Within GGA-PBE, Fe2Pt3Ni3 (space group C2/m) (+2% biaxial strain parallel to (001)) is found to have a lattice constant a of 17.75 Å, a lattice constant b of 2.750 Å, a lattice constant c of 4.432 Å, a density of 13.45 g/cm³, a mean distance to the nearest neighbour of 2.580 Å and a shortest distance from Pt to its first shell of neighbours of 2.594 Å.